{"formula": "KNa2SbCl6", "sg": "No. 146", "case": "Mg_Na center (site 1 of 2), sublattice concentration 1/8", "xc": "DFT-PBEsol", "energy of substitution [eV]": 1.1}
{"formula": "Co2Cu2Al", "sg": "No. 139", "xc": "DFT (LDA)", "net magnetic moment μ [μB/atom]": 0.2}
{"formula": "Nb4Ru5Zn", "sg": "No. 123", "case": "(110) slab, film thickness 6.7 Å", "xc": "DFT-PBEsol", "surface energy γ [J m⁻²]": 2.3}
{"formula": "Pt4Ni4Ga", "sg": "I4/mmm", "case": "(100) surface, 7.8 Å film", "xc": "DFT-PBEsol", "DOS within ~0.2 eV of EF [states/eV per atom]": 1.385, "electron spin polarization in an energy window around EF [%]": -44.59, "maximum local spin moment [Bohr magnetons]": 0.601}